Computed values

| crystal | space group | functional | magnetic moment [μB/atom] |
|---|---|---|---|
| rhombohedral Ba$_{2}$TeSe | R$\bar{3}$m, no. 166 | r2SCAN+rVV10 | 0.00 |